HISS run on La2BaO4 in Fd-3m, Nd substituting for La, 1 out of 8 (remark: doubtful) finished: computed widest gap near the Fermi level = 5.245 eV
r2SCAN run on Ta8Nb5 in P-1, neutral Nb-on-Ta antisite (site 4 of 4), 26-atom cell, Ta-rich finished: defect formation energy = 0.00 eV
BLYP run on Ba4TeI4(110) in C2/m, thickness t = 9.2 Å (remark: doubtful: it includes the strain energy of another functional's geometry) finished: surface energy = 0.20 J/m2
HSE06 run on Ni2AgAsO6 in R3, neutral As self-interstitial, supercell of 40 atoms (remark: doubtful: two programs disagree under PBEsol) finished: net spin moment of the cell = 13 μB
r2SCAN run on Hf3Ti2NbCoSb2 in Amm2 finished: mean distance from Nb to its 13 nearest neighbours = 3.120 Å
PBEsol0 run on HfZrGe2O8 in Pm, neutral O vacancy (site 1 of 8), 24-atom cell finished: computed widest gap near the Fermi level = 3.450 eV, computed gap between filled and empty levels = 3.450 eV
r2SCAN run on ordered Hf0.2Ti0.8N(110) in I4/mmm, thickness t = 4.3 Å finished: mean distance to the nearest neighbour = 2.069 Å, distance between the film's outermost nuclei = 2.256 Å, shortest distance between two atoms = 2.051 Å
AM05 run on MoMg3N4(001) in C2/m, thickness t = 12.1 Å finished: computed smallest direct gap = 2.076 eV
HSE06 run on Ag2CoIrTe4 in P2/m (remark: doubtful: it includes the strain energy of another functional's geometry) finished: energy of mixing from AgIrTe2 and AgCoTe2 in the R-3m structure = 6.830 meV/atom
PBEsol run on Al4Co5Ti in P4/mmm, neutral Al-on-Ti antisite defect, supercell of 40 atoms finished: mean outward shift of the defect site's first shell of neighbours = 0.013 Å, largest shift of a host atom = 0.021 Å
LDA run on ScAl2B3N6 in Cm finished: computed widest gap near the Fermi level = 2.957 eV, computed gap between filled and empty levels = 2.957 eV
rev-vdW-DF2 run on ordered MoS0.5Te1.5 in Pmn21, sheet, 1 monolayer finished: hole mass (harmonic mean over directions) = 1.273 m_e
r2SCAN+D3(BJ) run on D022 Pd3Nb finished: density of states within about 0.4 eV of the Fermi level = 0.467 states/eV per atom
rev-vdW-DF2 run on Sb2STe2 in P2/m finished: volume = 30.0 Å³/atom
r2SCAN run on V2O3F3 in P1, W substituting for vanadium (site 1 of 4), 1 out of 12 (remark: doubtful: the result may have an error that comes from the set-up or the analysis) finished: mean distance from the doped site to its 5 nearest neighbours = 1.861 Å
r2SCAN run on SnNi2As in Pmmn, Ge substituting for Sn, 1 out of 8 finished: lattice constant a = 3.746 Å, lattice constant b = 5.049 Å, lattice constant c = 6.438 Å, mean distance from the doped site to its 6 nearest neighbours = 2.501 Å, change in volume per atom = -1.206 %
PBEsol run on PdFeLa2O6(11-20) in R-3, thickness t = 5.6 Å (remark: not the ground state) finished: largest spin moment on one atom = 2.761 μB
HSE06 run on Ga3BN2P2 in P3m1, neutral B monovacancy, supercell of 32 atoms finished: density of states within about 0.4 eV of the Fermi level = 0.090 states/eV per atom
vdW-DF3-opt2 run on Ga3Ba(10-11) in P63/mmc, thickness t = 14.5 Å finished: density of states within about 0.2 eV of the Fermi level = 0.640 states/eV per atom
HSE06 run on SnAg2S2Se in Cmc21 finished: lattice constant a = 12.44 Å, lattice constant b = 7.278 Å, lattice constant c = 6.870 Å, density = 5.098 g/cm³, mean distance to the nearest neighbour = 2.466 Å, shortest distance between two atoms = 2.368 Å
r2SCAN run on IrGe4 in P3121, Lu substituting for Ir, 1 out of 6 finished: density of states within about 0.4 eV of the Fermi level = 0.278 states/eV per atom
vdW-DF2 run on InRh2Y3(110) in P4/mmm, thickness t = 9.5 Å (remark: doubtful) finished: density of states within about 0.2 eV of the Fermi level = 0.777 states/eV per atom
r2SCAN run on Al4TaHf in F-43m, neutral Ta monovacancy, supercell size: 24 atoms, reference: pure elements finished: defect formation energy = 2.73 eV
LDA run on sodium monophosphide (NaP), (001) film, ~10 Å thick, outermost Na replaced by Cs finished: electron affinity = 0.97 eV